Task: estimate the HSE06 result for N replacing O next to Si replacing La (N_O–Si_La) in hexagonal lanthana (P-3m1) (most favourable atomic arrangement for each defect charge) (remark: not checked against measurements).
Answer: lowest of the three principal elastic dipole components, charge +2, Fermi level pinned to the VBM (positive = lattice dilation) -12.4 eV, elastic dipole P_mid (intermediate eigenvalue, positive for outward expansion of the crystal), charge +2, EF = VBM -3.9 eV and largest principal value of the elastic dipole tensor in charge state +2 with the Fermi level at the VBM (positive for lattice expansion) 3.6 eV

Task: estimate the optB88-vdW//rev-vdW-DF2 result for Co(CH3N(CH2)CH2CH2N(CH3)CH3) adsorbed on Al/Co-terminated CoAl(110) precovered with 4.4 AlCl per nm² (A = 0.91 nm²) (remark: the same calculation in rev-vdW-DF2 missed its lab check on clean surfaces).
Answer: ΔE_form (ref. Co(s), CH₄(g), NH₃(g), H₂(g)) 4.93 eV and E_ads − E_ads(clean surface), positive if weaker -0.21 eV

Task: estimate the LAK on r2SCAN geometries result for an O atom (neighbours Ga at 1.84 Å (which has 3 O), Ga at 1.93 Å (5 O), In at 2.10 Å (6 O); 4.67 Å from the defect) at an O vacancy holding one H (charge 0; as H on metal; the missing O was bonded to 1 In and 2 Ga; nearest metals Ga at 1.8 Å, In at 2.2 Å, Ga at 2.3 Å, Ga at 3.3 Å and Ga at 3.7 Å) in amorphous indium-gallium oxide (1:2 In:Ga) (remark: a learned potential made the glass; this form is never the stable one in HSE06).
Answer: s-orbital spin population in the atom's PAW sphere 0.006 electrons and p-orbital spin population in the atom's PAW sphere 0.075 electrons

Q: What does HSE06 give for an O vacancy near the interface of a SiO₂ layer on the polar faces of Al₀.₂₅Ga₀.₇₅N (5.9 Å into the amorphous SiO2 from interface 1, the metal face, (0001), of Al0.25Ga0.75N against SiO2, total charge 0, reaction: among the atoms of Si-Si + H2, a step that breaks H-H and forms Si-H and Si-H) (remark: one path at one site in one model; a more direct path may be much lower; may include a change elsewhere in the stack; not checked against measurements)?
A: The apparent activation energy relative to the separated neutral site and gas-phase H₂ is 1.80 eV.

Q: What does HSE06 give for an N dangling bond (backed by two Si) with added CH3 near the interface of Si4O5N2 on Si(001) (a-Si₄O₅N₂ side of interface 2, d = 4.5 Å) (remark: one site in one model; shallow levels aren't counted; a lower structure may be missing)?
A: The Fermi-level-independent charge state within the band gap of Si is 0.00 e.

Q: What does r2SCAN ΔSCF on HSE06 geometries give for a Ga atom (bonded to 3 O at 1.85 to 1.88 Å and 1 N at 1.96 Å; bonded to the added N; 0.3 Å into the amorphous InGaZn4O7 from the interface) at an O vacancy with added N (charge +2; spin moment 1 μB; 0.6 Å into the amorphous HfO2 from the interface) in a stack of amorphous HfO2 on amorphous InGaZn4O7 (remark: atoms' shifts narrowly missed their lab check; one small model of the interface; the mean of any spin-split line; includes a wider rearrangement of the stack)?
A: The Ga 2p core-level shift (CLS) referenced to the same atom in the defect-free cell is 0.25 eV.

Q: What does r2SCAN give for antipolar Pbca-ZrO₂ with 6.25% of the host cations replaced by aluminum and 6.25% by tantalum (epitaxial constraint: polar phase (001), biaxial strain 0%, orientation of lowest energy for this phase, 1 SQS, Zr₂₈Al₂Ta₂O₆₄) (remark: not checked against measurements)?
A: The pseudocubic short-axis length is 4.998 Å, the intermediate edge length of the pseudocubic cell is 5.030 Å and the largest pseudocubic lattice parameter is 5.295 Å.

Task: estimate the r2SCAN-D4//ωB97X-D3(BJ) result for the gas-phase dipolar dissociation e⁻ + Fe(CO)₄(N₂) → Fe(CO)₄⁻ + N₂⁺ + e⁻ (remark: not checked against measurements; the double hybrid and the other functionals disagree).
Answer: thermochemical threshold at 0 K 13.69 eV

Task: estimate the LC-ωPBE-D3(BJ)/SMD//B3LYP-D4 result for the aqueous cleavage of the Si-O bond of Si(C6H5)(OH)2-OSiH3 (a cluster model of a low-k film or a silane's monolayer) by HF2⁻ (3 further explicit waters, etchant at 1 mol/L, associative path) (remark: this method missed its lab check).
Answer: Gibbs free energy of activation ΔG‡ at 25 °C for the greatest climb from the reactants or any previously reached minimum 49.3 kJ/mol and log10 of the pseudo-first-order Eyring rate constant per bond in s⁻¹ at 25 °C and 1 mol/L etchant 4.2

Task: estimate the DD-RSH-CAM result for interstitial Li (Liᵢ) in FeSi-type ruthenium monosilicide.
Answer: nearest-neighbor Li-Si distance (charge state +1) 2.03 Å and nearest-neighbor Li-Si distance (charge state 0) 2.04 Å

Task: estimate the PBEsol on rescaled r2SCAN geometries result for the bound He–vacancy pair, with the vacancy on the Pd site, in hexagonal Pd₂Si (palladium silicide) (P-62m) (lowest-energy Pd site, He coordinated by 5 Si and 12 Pd) (remark: not checked against measurements).
Answer: ZPE-uncorrected E_bind(He_i–vacancy) with attraction taken as positive 1.73 eV and He–vacancy binding energy (relative to interstitial He, positive for attraction, with r2SCAN ZPE correction) 1.73 eV

Task: estimate the r2SCAN on r2SCAN+rVV10 geometries result for an O atom (bonded to P, and to 2 Mo of the surface) of intact adsorbed BuPO3H2 on bare Mo(110) (coverage 0.65 per nm²).
Answer: atoms-in-molecules (AIM) charge on O in the ground state -1.51 e, final-state Bader charge of O, including the core-hole charge -0.92 e and ΔN_Bader of the adsorbate (core-hole state minus ground state, overestimates charge transfer) 0.41

Q: What does r2SCAN+rVV10//rev-vdW-DF2 give for atomic H adsorbed on Al/Ni-terminated NiAl(110) precovered with 1.2 iPr-amd per nm² (1.64 nm² cell, iPr-amd: N,N'-diisopropylacetamidinate) (remark: the same calculation in rev-vdW-DF2 missed its lab check on clean surfaces; the clean surface's cell may differ in width)?
A: The E_ads − E_ads(clean surface), positive if weaker is -0.07 eV.

Task: estimate the HSE06 result for a substitutional Sn impurity next to interstitial N (Sn_Si–Nᵢ) in c-silicon (spin magnetic moments of 0 and 1 μB in charge states +1 and 0, respectively) (remark: such energies were too low in their lab check).
Answer: vertical luminescence energy for conduction-band electron capture, initial defect charge +1 0.40 eV, Franck-Condon photoionization energy for electron release from charge 0 0.63 eV, vertical emission energy for recombination of a valence band hole with the defect in charge state 0 0.51 eV and vertical photoionization energy for hole emission from charge state +1 0.74 eV

Q: What does r2SCAN give for Ga-site In in the core of the 30° Ga-core Shockley partial in cubic GaP (gallium phosphide) (F-43m) (Burgers vector 1/6⟨112⟩, line along ⟨110⟩, glide plane (111), core structure: glide set, with its core atoms paired along the line, one defect per 15.4 Å of line)?
A: The shortest interatomic distance from In in the bulk crystal (charge state 0) is 2.50 Å, the Löwdin atomic charge on In in the bulk (q = 0) is 0.32 e and the relaxation volume Ω_rel in the bulk for charge state 0 is 10.0 Å^3.

Q: What does LAK on r2SCAN geometries give for an O atom (bonded to 2 In and 2 Ga; 2.86 Å from the defect) at an O vacancy (charge 0; the missing O was bonded to 2 In and 1 Ga; nearest metals Ga at 1.6 Å, In at 2.0 Å, In at 2.6 Å, In at 3.1 Å and In at 3.4 Å) in amorphous indium-gallium oxide (2:1 In:Ga) (remark: such values missed their lab check; a learned potential made the glass)?
A: The ¹⁷O QCC (C_Q) is -3.29 MHz.

Task: estimate the LAK on r2SCAN geometries result for an In atom (bonded to 5 O; 3.30 Å from the defect) at an O vacancy holding one H (charge +1; as H on metal; the missing O was bonded to 1 In, 1 Ga and 1 Zn; nearest metals Ga at 1.7 Å, In at 2.3 Å, Zn at 2.4 Å, In at 3.3 Å and Zn at 3.3 Å) in amorphous InGaZnO_x (In/Ga/Zn molar ratio 2/1/2) (remark: such values missed their lab check, which had only other elements; a learned potential made the glass).
Answer: ¹¹⁵In quadrupole coupling C_Q (eQV_zz/h) -124 MHz

Task: estimate the r2SCAN result for a V_O–H complex near the SiO₂/polar GaN interface (GaN(0001)/a-SiO₂, Ga face, interface 1, distance 1.2 Å into a-SiO₂) (remark: one site in one model; the passivant doesn't stay bonded at the defect; this method missed its lab check).
Answer: relaxed O-H bond length, charge +3 0.977 Å, harmonic ν(O-H) at charge state +3 3523 cm^-1, anharmonic ν̃(O–H) stretch, charge state +3 3304 cm^-1, harmonic ω(O-D) at charge state +3 2565 cm^-1 and anharmonically corrected O-D stretch wavenumber for charge state +3 2448 cm^-1

Q: What does r2SCAN on r2SCAN+rVV10 geometries give for 2H-MoTe₂ (P63/mmc) substitutionally doped with fluorine to 2.6×10²⁰ cm⁻³ (1% of the tellurium sites) (bulk layered host, neutral dopants in periodic supercell geometry, lattice held at undoped r2SCAN+rVV10 values, site sym. m, w/o SOC) (remark: not checked against measurements; another form is close in energy, and other methods may prefer it)?
A: The conduction-band velocity normalised to the undoped value, after correction for supercell folding, at the energy to which one electron per dopant would fill the band is 0.95, the fraction of spectral weight remaining in the unfolded conduction band at the one-electron-per-dopant filling level is 95 %, the F-projected weight of the conduction band at the EF expected for one electron per dopant is 0.1 % and the contribution of the replaced host atom to the conduction band before doping, at the Fermi level for one electron per dopant is 0.2 %.

Q: What does optB88-vdW//rev-vdW-DF2 give for the RuH(PF₃)₄–H bond-breaking step RuH₂(PF₃)₄* → RuH(PF₃)₄* + H* on Al-terminated RuAl(100) with 4.3 C₂H₅ nm⁻² preadsorbed (A = 1.61 nm²) (remark: the same calculation in rev-vdW-DF2 missed its lab check on clean surfaces' barriers; the program warned about an electronic state)?
A: The apparent activation barrier, referenced to the gas-phase reactant is 0.46 eV.

Task: estimate the r2SCAN+rVV10 result for single Nb atom on freestanding 1T-PtS₂ monolayer with two S vacancies at nearest sites on opposite faces (remark: not checked against measurements; may not be converged; the empty opening is metastable; a trap on the path costs more to leave).
Answer: penetration barrier through the sheet from the landing site 0.69 eV

Q: What does HSE06 ΔSCF on r2SCAN+rVV10 geometries give for a C atom (bonded to 3 H and Al; one of 2 alike) of intact adsorbed AlMe2Cl on clean GaN(10-10) slab (surface coverage 1.01 nm⁻²) (remark: its lab check passed, but had no case like this; at best metastable, as a reacted form is lower)?
A: The BE(C 1s) relative to E_vac of the surface prior to adsorption (single-line experimental calibration) is 287.84 eV.

Task: estimate the ωB97X-D3(BJ) result for the gas-phase oxidative addition NiCl2 + CH3OH → NiH(CH3O)Cl2 (remark: a species has a lower, rearranged form; a species is a high-lying triplet, not what would really form).
Answer: ΔSr(T = 298 K, P = 1 bar) -122.0 J/(mol K) and zero-point energy correction to the reaction enthalpy -12.5 kJ/mol

Q: What does r2SCAN give for an O atom (bonded to 2 In, 1 Ga and 1 Zn; 2.22 Å from the defect) at an O vacancy with one H 4.0 Å away (charge -1; as H on metal; the missing O was bonded to 2 In and 2 Zn; the metals nearest to the vacant site are Ga at 1.6 Å, In at 1.6 Å, Zn at 2.1 Å, Ga at 3.2 Å and Zn at 3.4 Å) in amorphous InGaZnO_x (In/Ga/Zn molar ratio 3/1/1) (remark: not checked against measurements; a learned potential made the glass; it may ionize in a larger cell; metals trap two of the electrons, and in HSE06 such forms are almost never as stable as charge +1; without the cell's charged background, about 0.2 eV higher per unit of positive charge; with the core hole its sign may differ)?
A: The O 1s XPS binding energy shift (initial-state approximation) referenced to the mean of all O sites in the defect-free film is 0.41 eV and the O 1s binding energy shift in the initial-state approximation, relative to the same atom without the defect is 0.01 eV.